Calculated properties

According to LAK on r2SCAN geometries, an In atom (bonded to 4 O at 1.98 to 2.05 Å) in amorphous In-Ga oxide (In:Ga = 2:1) (defect-free, quenched sample 6) (remark: such values missed their lab check, which had only other elements; a learned potential made the glass; the sign means little, as η is near 1) has a quadrupole coupling constant C_Q of ¹¹⁵In of 202 MHz.
At the DFT-r2SCAN level, an In atom (bonded to 6 O; 2.41 Å from the defect) at interstitial H (charge +1; as a hydroxyl; nearest metals In at 2.4 Å, In at 2.6 Å, In at 2.6 Å, In at 2.8 Å and In at 2.9 Å) in amorphous In-Ga oxide (In:Ga = 3:1) (remark: such values missed their lab check, which had only other elements; a learned potential made the glass) shows a quadrupole coupling constant C_Q of ¹¹⁵In of -147 MHz and a quadrupolar asymmetry parameter ηQ of 0.39.
According to LAK on r2SCAN geometries, an In atom (bonded to 5 O at 2.05 to 2.30 Å) in amorphous indium zinc oxide with an atomic In:Zn ratio of 5:1 (defect-free, quenched sample 3) (remark: such values missed their lab check, which had only other elements; a learned potential made the glass) has a quadrupole coupling constant C_Q of ¹¹⁵In of -195 MHz.
According to LAK on r2SCAN geometries, an In atom (bonded to 5 O; 1.96 Å from the defect) at an O vacancy (charge +2; the missing O was bonded to 3 In and 1 Zn; nearest metals In at 2.0 Å, Zn at 2.3 Å, In at 2.4 Å, In at 2.7 Å and In at 3.5 Å) in amorphous indium zinc oxide with an atomic In:Zn ratio of 1:3 (remark: such values missed their lab check, which had only other elements; a learned potential made the glass; includes a lasting rearrangement of the glass) has a quadrupole coupling constant C_Q of ¹¹⁵In of 254 MHz.
According to HSE06 on r2SCAN geometries, an In atom (bonded to 4 O; to 5 O without the defect; 2.33 Å from the defect) at an O vacancy (charge 0; the missing O was bonded to 3 In and 1 Ga; nearest metals Ga at 1.6 Å, In at 2.1 Å, In at 2.3 Å, In at 2.6 Å and In at 3.2 Å) in amorphous In-Ga oxide (In:Ga = 1:1) (remark: such values missed their lab check, which had only other elements; a learned potential made the glass) has a quadrupole coupling constant C_Q of ¹¹⁵In of 220 MHz.
At the HSE06 on r2SCAN geometries level, an In atom (bonded to 5 O and 1 H; to 5 O without the defect; 1.95 Å from the defect) at interstitial H (charge -1; as H on metal; nearest metals Ga at 1.7 Å, In at 1.9 Å, In at 2.4 Å, Ga at 2.9 Å and Ga at 3.4 Å) in amorphous In-Ga oxide (In:Ga = 1:2) (remark: such values missed their lab check, which had only other elements; a learned potential made the glass; usually not the lowest form at this charge) shows a quadrupole coupling constant C_Q of ¹¹⁵In of -159 MHz.
According to LAK on r2SCAN geometries, an In atom (bonded to 5 O; 3.55 Å from the defect) at interstitial H (charge +1; as a hydroxyl; nearest metals Zn at 2.4 Å, In at 2.8 Å, In at 2.8 Å, In at 2.9 Å and In at 3.2 Å) in amorphous indium zinc oxide with an atomic In:Zn ratio of 2:1 (remark: such values missed their lab check, which had only other elements; a learned potential made the glass) has a quadrupole coupling constant C_Q of ¹¹⁵In of 110 MHz.
According to LAK on r2SCAN geometries, an In atom (bonded to 5 O at 2.05 to 2.22 Å) in amorphous InGaZnO_x (In/Ga/Zn molar ratio 3/2/1) (defect-free, quenched sample 4) (remark: such values missed their lab check, which had only other elements; a learned potential made the glass) has a quadrupole coupling constant C_Q of ¹¹⁵In of 233 MHz.
At the LAK on r2SCAN geometries level, an In atom (neighbours O at 2.04, 2.15, 2.22 and 2.24 Å; H at 1.78 Å; nearest metal Ga at 3.07 Å; 1.78 Å from the defect) at an O vacancy holding one H (charge -1; as H on metal; the missing O was bonded to 2 In and 1 Ga; nearest metals In at 1.9 Å, Ga at 1.9 Å, In at 2.4 Å, Zn at 2.6 Å and Zn at 3.3 Å) in amorphous InGaZnO_x (In/Ga/Zn molar ratio 2/1/3) (remark: such values missed their lab check, which had only other elements; a learned potential made the glass; it may ionize in a larger cell; metals trap two of the electrons, and in HSE06 such forms are almost never as stable as charge +1; the sign means little, as η is near 1) shows a quadrupole coupling constant C_Q of ¹¹⁵In of -267 MHz and a quadrupolar asymmetry parameter ηQ of 0.96.
At the LAK on r2SCAN geometries level, an In atom (bonded to 6 O at 2.08 to 2.35 Å) in amorphous InGaZnO_x (In/Ga/Zn molar ratio 2/3/1) (defect-free, quenched sample 3) (remark: such values missed their lab check, which had only other elements; a learned potential made the glass) shows a quadrupole coupling constant C_Q of ¹¹⁵In of 194 MHz.
According to HSE06 on r2SCAN geometries, an In atom (with a share of the trapped electrons; neighbours O at 2.18, 2.22, 2.24 and 2.45 Å; nearest metal Ga at 2.68 Å; 1.72 Å from the defect) at an O vacancy holding one H (charge -1; as H on metal; the missing O was bonded to 1 In and 2 Ga; nearest metals Ga at 1.6 Å, In at 1.7 Å, Ga at 2.1 Å, In at 3.5 Å and In at 3.6 Å) in amorphous InGaZnO_x (In/Ga/Zn molar ratio 4/1/1) (remark: such values missed their lab check, which had only other elements; a learned potential made the glass; it may ionize in a larger cell; metals trap two of the electrons, and in HSE06 such forms are almost never as stable as charge +1) has a quadrupole coupling constant C_Q of ¹¹⁵In of -280 MHz and a quadrupolar asymmetry parameter ηQ of 0.34.
At the DFT-r2SCAN level, an In atom (bonded to 5 O and 1 H; to 6 O without the defect; 1.98 Å from the defect) at interstitial H (charge -1; as H on metal; nearest metals In at 1.9 Å, In at 2.0 Å, In at 2.6 Å, In at 3.2 Å and In at 3.5 Å) in amorphous indium zinc oxide with an atomic In:Zn ratio of 1:1 (remark: such values missed their lab check, which had only other elements; a learned potential made the glass; usually not the lowest form at this charge) shows a quadrupole coupling constant C_Q of ¹¹⁵In of 236 MHz and a quadrupolar asymmetry parameter ηQ of 0.70.
At the r2SCAN with semicore states level, an In atom (bonded to 5 O at 2.08 to 2.29 Å) in amorphous InGaZnO_x (In/Ga/Zn molar ratio 3/1/1) (defect-free, quenched sample 6) (remark: such values missed their lab check, which had only other elements; a learned potential made the glass) shows a quadrupole coupling constant C_Q of ¹¹⁵In of -212 MHz.
At the LAK on r2SCAN geometries level, an In atom (bonded to 5 O; 3.57 Å from the defect) at interstitial H (charge +1; as a hydroxyl; nearest metals In at 2.5 Å, In at 2.6 Å, In at 2.6 Å, In at 2.8 Å and In at 3.1 Å) in amorphous InGaZnO_x (In/Ga/Zn molar ratio 10/1/1) (remark: such values missed their lab check, which had only other elements; a learned potential made the glass; includes a lasting rearrangement of the glass) shows a quadrupole coupling constant C_Q of ¹¹⁵In of 173 MHz.
At the LAK on r2SCAN geometries level, an In atom (with a share of the trapped electrons; neighbours O at 2.16, 2.18, 2.19 and 2.38 Å; nearest metal In at 2.86 Å; 2.07 Å from the defect) at an O vacancy with one H 3.1 Å away (charge -1; as H on metal; the missing O was bonded to 1 In, 1 Ga and 2 Zn; the metals nearest to the vacant site are In at 1.7 Å, In at 2.1 Å, Zn at 2.2 Å, Ga at 2.7 Å and Zn at 3.2 Å) in amorphous InGaZnO_x (In/Ga/Zn molar ratio 1/1/2) (remark: such values missed their lab check, which had only other elements; a learned potential made the glass; metals trap two of the electrons, and in HSE06 such forms are almost never as stable as charge +1; includes a lasting rearrangement of the glass) shows a quadrupole coupling constant C_Q of ¹¹⁵In of -269 MHz and a quadrupolar asymmetry parameter ηQ of 0.68.
According to DFT-r2SCAN, an In atom (bonded to 6 O; 2.77 Å from the defect) at interstitial H (charge +1; as a hydroxyl; nearest metals Ga at 2.4 Å, Ga at 2.5 Å, Ga at 2.6 Å, In at 2.8 Å and Ga at 2.8 Å) in amorphous indium gallium oxide with an atomic In:Ga ratio of 1:5 (remark: such values missed their lab check, which had only other elements; a learned potential made the glass) has a quadrupole coupling constant C_Q of ¹¹⁵In of -120 MHz and a quadrupolar asymmetry parameter ηQ of 0.76.
At the LAK on r2SCAN geometries level, an In atom (bonded to 4 O; 2.69 Å from the defect) at interstitial H (charge -1; as a hydroxyl; nearest metals In at 2.7 Å, In at 2.8 Å, In at 2.9 Å, In at 3.2 Å and In at 3.7 Å) in amorphous In2O3 (a-In2O3) (remark: such values missed their lab check, which had only other elements; a learned potential made the glass; metals trap two of the electrons, and in HSE06 such forms are almost never as stable as charge +1) shows a quadrupole coupling constant C_Q of ¹¹⁵In of 164 MHz.
At the r2SCAN with semicore states level, an In atom (bonded to 5 O at 2.10 to 2.19 Å) in amorphous indium zinc oxide with an atomic In:Zn ratio of 1:5 (defect-free, quenched sample 4) (remark: such values missed their lab check, which had only other elements; a learned potential made the glass) shows a quadrupole coupling constant C_Q of ¹¹⁵In of 142 MHz.
At the HSE06 on r2SCAN geometries level, an In atom (bonded to 6 O; 3.99 Å from the defect) at interstitial H (charge -1; as H on metal; nearest metals Zn at 1.7 Å, Zn at 1.7 Å, Ga at 2.6 Å, Ga at 3.0 Å and Zn at 3.6 Å) in amorphous InGaZnO_x (In/Ga/Zn molar ratio 1/3/2) (remark: such values missed their lab check, which had only other elements; a learned potential made the glass; usually not the lowest form at this charge; the sign means little, as η is near 1) shows a quadrupole coupling constant C_Q of ¹¹⁵In of -73 MHz.
According to HSE06 on r2SCAN geometries, an In atom (with a share of the trapped electrons; neighbours O at 2.11, 2.12 and 2.20 Å; nearest metal Zn at 3.06 Å; 1.71 Å from the defect) at an O vacancy with one H 2.7 Å away (charge -1; as H on metal; the missing O was bonded to 2 In and 2 Zn; the metals nearest to the vacant site are In at 1.7 Å, Zn at 1.9 Å, In at 2.0 Å, Zn at 2.7 Å and Ga at 3.6 Å) in amorphous InGaZnO_x (In/Ga/Zn molar ratio 5/1/6) (remark: such values missed their lab check, which had only other elements; a learned potential made the glass; it may ionize in a larger cell; metals trap two of the electrons, and in HSE06 such forms are almost never as stable as charge +1) has a quadrupole coupling constant C_Q of ¹¹⁵In of -361 MHz and a quadrupolar asymmetry parameter ηQ of 0.36.
According to LAK on r2SCAN geometries, an In atom (bonded to 5 O; 3.75 Å from the defect) at an O vacancy with one H 4.6 Å away (charge +1; as H on metal; the missing O was bonded to 1 In and 3 Zn; the metals nearest to the vacant site are Zn at 1.9 Å, Zn at 2.3 Å, In at 2.6 Å, Zn at 2.9 Å and Ga at 3.2 Å) in a-InGaZnO4 (cooling rate 270 K/ps) (remark: such values missed their lab check, which had only other elements; a learned potential made the glass; includes a lasting rearrangement of the glass) has a quadrupole coupling constant C_Q of ¹¹⁵In of -190 MHz.
According to HSE06 on r2SCAN geometries, an In atom (bonded to 6 O; 3.37 Å from the defect) at interstitial H (charge +1; as a hydroxyl; nearest metals Ga at 2.4 Å, Ga at 2.5 Å, Zn at 2.8 Å, In at 3.4 Å and Zn at 3.5 Å) in amorphous InGaZnO_x (In/Ga/Zn molar ratio 1/3/6) (remark: such values missed their lab check, which had only other elements; a learned potential made the glass) has a quadrupole coupling constant C_Q of ¹¹⁵In of 113 MHz.
At the HSE06 on r2SCAN geometries level, an In atom (bonded to 7 O; to 6 O without the defect; 3.10 Å from the defect) at an O vacancy holding two H (charge +2; as one H on metal and a hydroxyl; the missing O was bonded to 1 In and 3 Zn; nearest metals Zn at 1.9 Å, Zn at 2.0 Å, In at 2.2 Å, Zn at 2.2 Å and Zn at 2.8 Å) in amorphous indium zinc oxide with an atomic In:Zn ratio of 1:2 (remark: such values missed their lab check, which had only other elements; a learned potential made the glass) shows a quadrupole coupling constant C_Q of ¹¹⁵In of -189 MHz.
According to DFT-r2SCAN, an In atom (bonded to 5 O; 2.57 Å from the defect) at interstitial H (charge -1; as a hydroxyl; nearest metals In at 2.6 Å, Zn at 2.6 Å, Zn at 2.6 Å, In at 2.7 Å and In at 2.8 Å) in amorphous InGaZnO_x (In/Ga/Zn molar ratio 2/1/2) (remark: such values missed their lab check, which had only other elements; a learned potential made the glass; it may ionize in a larger cell; metals trap two of the electrons, and in HSE06 such forms are almost never as stable as charge +1) has a quadrupole coupling constant C_Q of ¹¹⁵In of 48 MHz and a quadrupolar asymmetry parameter ηQ of 0.13.
At the r2SCAN with semicore states level, an In atom (bonded to 5 O at 2.08 to 2.34 Å) in amorphous In-Ga-Zn oxide (In:Ga:Zn = 1:4:1) (defect-free, quenched sample 4) (remark: such values missed their lab check, which had only other elements; a learned potential made the glass) shows a quadrupole coupling constant C_Q of ¹¹⁵In of -298 MHz.